First-principles data

Formula; Space group; Functional; Result; lab value
barium perchlorate; C2/m; DFT (r2SCAN); formation energy -0.74 eV/atom; Ba(ClO4)2 (phase not stated): formation enthalpy -800 kJ/mol (298.15 K)
Sn2SrAs2; R-3m; r2SCAN+rVV10; "density 5.73 g/cm³; energy above competing phases -36 meV/atom; cohesive energy 3.65 eV/atom; states at Fermi level 0.016 per eV per atom"; -
AuPd4U; F-43m; DFT (PBE); volume 17.7 Å³/atom; -
Au3LiNa4O4; Cm; DD-r2SCANH with spin-orbit coupling; theoretical band gap 3.35 eV; -